DFT results

Crystal  Symmetry  Case  Theory  Remark  Result
c-C(CH3)CH2CH2CH2CH2/Rh(100)  -  -  rev-vdW-DF2  this method missed its lab check  energy of formation from CH4(g) and H2(g) 3.71 eV
NH2/NH-terminated β-Si3N4(0001) (6.0 and 6.0 nm⁻², respectively)  -  reaction N-SiH2(NHtBu)* + N → N-SiH(NHtBu)* + NH (hydrogen abstraction by a radical; following N-H* + SiH2(NHtBu)2 → N-SiH2(NHtBu)* + tBuNH2; the grafted Si is bonded to one NH of the surface), in-plane supercell area of 1.50 nm²  transition-state theory on r2SCAN+rVV10  not checked against measurements  common logarithm of the reaction rate in s⁻¹ per open site under 1 Torr of reactant gas at 100 °C 2.3; common logarithm of the reaction rate in s⁻¹ per open site under 1 Torr of reactant gas at 200 °C 2.9; common logarithm of the reaction rate in s⁻¹ per open site under 1 Torr of reactant gas at 300 °C 3.3; common logarithm of the reaction rate in s⁻¹ per open site under 1 Torr of reactant gas at 400 °C 3.6; log10 of the rate constant (s⁻¹) for reaction from the adsorbed state at 100 °C 7.8; log10 of the rate constant (s⁻¹) for reaction from the adsorbed state at 200 °C 8.8
F-modified Mo(110) (3.6 F nm⁻² added to the bare surface)  -  recoil ejection of Mo from the surface, Mo launched straight out along the surface normal, 10×Mo-Mo + 1×Mo-F bonds, 1.43 Å under the highest atom, A = 0.84 nm², T = 0 K  r2SCAN molecular dynamics  this method missed its lab check on differences between elements' cohesive energies; it probably has to squeeze past another atom  threshold recoil energy 8.11 eV; threshold recoil energy as a multiple of the removal energy without relaxation 1.13
CH3OH adsorbed on Mo/Si-terminated tetragonal MoSi2(110)  -  -  rev-vdW-DF2  this method missed its lab check  binding energy to the surface (negative if bound) -0.88 eV; formation energy relative to CH4(g), H2O(g) and H2(g) 0.30 eV
interstitial O atom in the vicinity of the a-Al2O3/a-In3GaZn2O8 interface  -  2.7 Å into the amorphous In3GaZn2O8 from interface 1, bonded to 1 In + 1 O + 1 Zn at charge +1, bonded to 2 Ga + 1 In at charge -2  TASK  one site in one model; the defect moves or rebonds away from this site; not converged with the cell's size; its depth differs with its charge; the same calculation in HSE06 missed its lab check  defect effective U parameter centered on charge state 0 0.44 eV
aluminum nitride  -  S–C complex (S_N–C_N), charge +1, spin 1/2, about Cs symmetry, nucleus: C with 4 Al at 1.94 to 2.03 Å, part of the defect and with the most spin  HSE06  -  ¹³C hyperfine A-tensor eigenvalue closest to zero -26.8 MHz; ¹³C hyperfine tensor eigenvalue with the second-largest absolute value -28.0 MHz; largest-magnitude principal component of the carbon-13 HFC tensor 144 MHz; core-polarization contribution to the ¹³C isotropic hyperfine coupling constant -64.4 MHz
indium zinc oxide (amorphous, 2 In per 1 Zn)  -  Zn atom (bonded to 4 O; 3.36 Å from the defect) at an O vacancy (charge +2; the missing O was bonded to 2 In and 1 Zn; nearest metals In at 2.1 Å, Zn at 2.4 Å, In at 3.0 Å, Zn at 3.0 Å and In at 3.2 Å)  r²SCAN  such values missed their lab check; a learned potential made the glass; includes a lasting rearrangement of the glass  electric quadrupole interaction constant C_Q(⁶⁷Zn) -30.7 MHz; EFG asymmetry parameter η 0.12
ZnF2(110) surface  -  ligand transfer F* + SiHCl(CH3)2 → Cl* + SiHF(CH3)2, which hands Cl to a top Zn atom (originally bonded to 5 F), surface area of 1.65 nm² per cell  ωB97M-V//r2SCAN+rVV10  not checked against measurements  E(most strongly bound state found) − E(separated reactants) -1.76 eV; reaction energy from the most stable bound state found to the separated products 1.10 eV
Si(001) with an overlayer of SiO2  -  O atom (bonded to 2 Si at 1.61 to 1.63 Å with an angle of 152°; 3.2 Å from the defect's centre; 0.4 Å into the amorphous SiO2 from the interface) at a regular Si-Si bond with added H (charge +1; 0.1 Å into the Si from the interface) in a stack  r2SCAN ΔSCF on HSE06 geometries  atoms' shifts narrowly missed their lab check; one small model of the interface; the passivant doesn't stay bonded at the defect; the named bond stays whole, and another breaks  ΔE_B(O 1s) relative to the same atom in the defect-free system 0.75 eV
α-quartz SiO2  P3221  interstitial B, net spin 1 μB at charge +2 and 0 μB at charge +1, in a metastable form at charge +2  r²SCAN  one charge is never the lowest (negative U); such barriers missed their lab check, and real ones can be far lower  height of the crossing point above the initial-state minimum in the configuration coordinate diagram, electron capture at q = +2 2.25 eV; height of the crossing point above the initial-state minimum in the configuration coordinate diagram, hole capture at q = +1 0.28 eV
wurtzite GaN  P63mc  Zn on Ga's site next to a vacancy of Ga, net spin 0 μB at charge 0 and 1 μB at charge -1, in a metastable form at charge -1  r²SCAN  the same atoms are lower as another defect; a lower electronic state was found; such values missed their lab check  E(q = 0, R_eq of q = -1) − E(q = 0, R_eq of q = 0) 0.79 eV; Huang–Rhys factor on the q = 0 potential energy surface, starting from the q = -1 structure 18; ħΩ (charge 0, 0/-1 configuration coordinate) 39 meV; E(q = -1, R_eq of q = 0) − E(q = -1, R_eq of q = -1) 0.88 eV; Huang–Rhys factor on the q = -1 potential energy surface, starting from the q = 0 structure 22; ħΩ (charge -1, 0/-1 configuration coordinate) 36 meV
amorphous In-Ga-Zn oxide (In:Ga:Zn = 4:1:1)  -  O atom (neighbours In at 2.14 Å (which has 5 O), In at 2.20 Å (6 O), In at 2.26 Å (6 O), In at 2.27 Å (5 O); 3.6 Å from the defect) at an O vacancy (charge +2; the missing O was bonded to 3 In; nearest metals In at 2.3 Å, In at 2.4 Å, In at 2.8 Å, In at 3.6 Å and In at 3.6 Å)  r2SCAN ΔSCF  not checked against measurements; a learned potential made the glass; includes a lasting rearrangement of the glass; without the cell's charged background, about 0.2 eV higher per unit of positive charge  core-electron binding energy shift ΔCEBE of O 1s from the O mean in the defect-free film 0.20 eV